When PdRbCsBr$_3$Cl$_3$ (#5) is calculated with LDA (remark: doubtful: it includes the strain energy of another functional's geometry), the alloy formation enthalpy from the F$\bar{4}$3m parent compounds CsRbPdCl$_6$ and CsRbPdBr$_6$ is 4.362 meV/atom.